Task: estimate the PBEsol result for ordered InP₀.₆As₀.₄ in I-4m2, no. 119.
Answer: B0 62 GPa

Q: What does SevenNet-l3i5 (machine-learned potential) give for GaAl₅N₆ in P31m, no. 157?
A: The B0 is 192 GPa.